MgHg2S3 in Imm2 by r2SCAN+rVV10 => ρ 5.90 g/cm3, energy above the convex hull of competing phases 54 meV atom⁻¹, cohesive energy (E_coh) 2.76 eV per atom
TmRu in Pm-3m by r²SCAN => ρ 12.18 g/cm3, energy above the convex hull of competing phases -8 meV atom⁻¹, N(E_F) 0.62 per eV per atom
BaCuO2 in Cmcm by r2SCAN+U => ρ 5.86 g/cm3, energy above the convex hull of competing phases -25 meV atom⁻¹
Nd2O2(O2) in C2/m by r2SCAN+rVV10 => ρ 6.75 g/cm3, energy above the convex hull of competing phases -69 meV atom⁻¹
Sc5AsS4 in Immm by r²SCAN => ρ 3.89 g/cm3, energy above the convex hull of competing phases 13 meV atom⁻¹, cohesive energy (E_coh) 5.49 eV per atom, N(E_F) 0.48 per eV per atom
SrCu4Si in P-6m2 by r²SCAN => ρ 6.44 g/cm3, energy above the convex hull of competing phases 87 meV atom⁻¹, cohesive energy (E_coh) 3.80 eV per atom, N(E_F) 0.52 per eV per atom
Zr3GeO8 in I-42m by r²SCAN => ρ 5.97 g/cm3, energy above the convex hull of competing phases 2 meV atom⁻¹, cohesive energy (E_coh) 6.91 eV per atom
ScTi2Cu4 in I4/mmm by r²SCAN => ρ 6.51 g/cm3, energy above the convex hull of competing phases 13 meV atom⁻¹, cohesive energy (E_coh) 4.31 eV per atom, N(E_F) 0.53 per eV per atom
SiAsS in P-1 by r2SCAN+rVV10 => ρ 3.22 g/cm3, energy above the convex hull of competing phases 67 meV atom⁻¹, cohesive energy (E_coh) 4.00 eV per atom
Hf4N3 in R3m by r²SCAN => ρ 13.55 g/cm3, energy above the convex hull of competing phases 53 meV atom⁻¹, cohesive energy (E_coh) 7.33 eV per atom, N(E_F) 0.38 per eV per atom
Cu2GaAlO4 in P-3m1 by r²SCAN => ρ 5.75 g/cm3, energy above the convex hull of competing phases 10 meV atom⁻¹, cohesive energy (E_coh) 5.09 eV per atom
Ba8AuN4 in R-3m by r2SCAN+rVV10 => ρ 5.26 g/cm3, energy above the convex hull of competing phases 18 meV atom⁻¹, cohesive energy (E_coh) 3.80 eV per atom, N(E_F) 0.35 per eV per atom
ScAg5 in C2/m by r²SCAN => ρ 9.04 g/cm3, energy above the convex hull of competing phases 61 meV atom⁻¹, cohesive energy (E_coh) 3.16 eV per atom, N(E_F) 0.46 per eV per atom
PtSbTe in P213 by PBEsol => ρ 10.54 g/cm3, energy above the convex hull of competing phases 37 meV atom⁻¹, N(E_F) 0.45 per eV per atom
Pd2MnIn in Fm-3m by r²SCAN => ρ 9.78 g/cm3, energy above the convex hull of competing phases -5 meV atom⁻¹, cohesive energy (E_coh) 4.02 eV per atom, N(E_F) 0.41 per eV per atom
ZnSiF6 in R-3 by r²SCAN => ρ 3.90 g/cm3, energy above the convex hull of competing phases -31 meV atom⁻¹, cohesive energy (E_coh) 4.54 eV per atom
CaMg3(CO3)4 in R32 by r²SCAN => ρ 2.89 g/cm3, energy above the convex hull of competing phases 5 meV atom⁻¹, cohesive energy (E_coh) 5.85 eV per atom; vs expt.: density = 2.873 g/cm³ (huntite, 299 K, X-ray cell volume)
keatite (SiO2) by r²SCAN => ρ 2.44 g/cm3, energy above the convex hull of competing phases 11 meV atom⁻¹, cohesive energy (E_coh) 6.46 eV per atom; vs expt.: SiO2 (amorphous, fused quartz): density = 2200 kg/m³ (298 K); SiO2 (quartz, P3121): cohesive energy = 434 kcal/mol
K2SiAs2 in Ibam by r²SCAN => ρ 2.87 g/cm3, energy above the convex hull of competing phases -90 meV atom⁻¹, cohesive energy (E_coh) 3.01 eV per atom
CrTiSbO6 in P-421m by r2SCAN+U => ρ 5.45 g/cm3, energy above the convex hull of competing phases 12 meV atom⁻¹
Ca3PdSi3 in Cmcm by r²SCAN => ρ 3.44 g/cm3, energy above the convex hull of competing phases 43 meV atom⁻¹, cohesive energy (E_coh) 4.14 eV per atom, N(E_F) 0.29 per eV per atom
MoAlB MAB phase in Cmcm by r²SCAN => ρ 6.41 g/cm3, energy above the convex hull of competing phases -44 meV atom⁻¹, cohesive energy (E_coh) 5.62 eV per atom, N(E_F) 0.22 per eV per atom; vs expt.: density = 6.373 g/cm³
La2Cu2Tl in P4/mbm by r²SCAN => ρ 8.24 g/cm3, energy above the convex hull of competing phases 20 meV atom⁻¹, N(E_F) 0.69 per eV per atom
Cs3ErTe3 in C2/m by r2SCAN+rVV10 => ρ 4.36 g/cm3, energy above the convex hull of competing phases 47 meV atom⁻¹
MgNiSi2 in P21/m by r²SCAN => ρ 3.92 g/cm3, energy above the convex hull of competing phases 35 meV atom⁻¹, cohesive energy (E_coh) 4.23 eV per atom, N(E_F) 0.28 per eV per atom
PbNb6Te8 in P-3 by r²SCAN => ρ 8.02 g/cm3, energy above the convex hull of competing phases 41 meV atom⁻¹, cohesive energy (E_coh) 4.46 eV per atom, N(E_F) 0.23 per eV per atom
ScHf2N2 in Immm by r²SCAN => ρ 10.17 g/cm3, energy above the convex hull of competing phases 128 meV atom⁻¹, cohesive energy (E_coh) 6.86 eV per atom, N(E_F) 0.46 per eV per atom
BiP5 in P21 by r²SCAN => ρ 4.48 g/cm3, cohesive energy (E_coh) 3.17 eV per atom
La3GaTe6 in Cmc21 by r2SCAN+rVV10 => ρ 5.81 g/cm3, energy above the convex hull of competing phases 52 meV atom⁻¹, cohesive energy (E_coh) 4.54 eV per atom
TbFeB in P4/nmm by r²SCAN => ρ 7.82 g/cm3, energy above the convex hull of competing phases 25 meV atom⁻¹, N(E_F) 0.57 per eV per atom
NaErTe2 in R-3m by r2SCAN+rVV10 => ρ 6.07 g/cm3, energy above the convex hull of competing phases -109 meV atom⁻¹
Cu3SiO4 in Cccm by r2SCAN+U => ρ 4.67 g/cm3, energy above the convex hull of competing phases 73 meV atom⁻¹